Calculated properties

Compound, Case, Method, Remark, log₁₀ of the second-order rate constant (cm³ molecule⁻¹ s⁻¹) in the infinite-pressure limit at 100 °C, log₁₀ of the second-order rate constant (cm³ molecule⁻¹ s⁻¹) in the infinite-pressure limit at 200 °C, log₁₀ of the second-order rate constant (cm³ molecule⁻¹ s⁻¹) in the infinite-pressure limit at 300 °C, log₁₀ of the second-order rate constant (cm³ molecule⁻¹ s⁻¹) in the infinite-pressure limit at 400 °C
the gas-phase ligand exchange Pt(CH3)2(cod) + BCl3 → Pt(CH3)(cod)Cl + BCl2CH3, "cod: 1,5-cyclooctadiene", transition-state theory with Eckart tunneling on r2SCAN-D4//ωB97X-D3(BJ), not checked against measurements; a far lower saddle may exist, -19.5, -18.7, -18.2, -17.9
the gas-phase protolysis MoO2I2 + (CH3)2NNH2 → MoO2(CH3N(CH3)NH)I + HI, -, transition-state theory with Eckart tunneling on r2SCAN-D4//ωB97X-D3(BJ), the same calculation in ωB97M-V missed its lab check on rates, -16.5, -16.4, -16.4, -16.3